1. silica (SiO2) (C2/c), +3% uniaxial strain along [001]: PBE longest distance from O to its first shell of neighbours 1.627 Å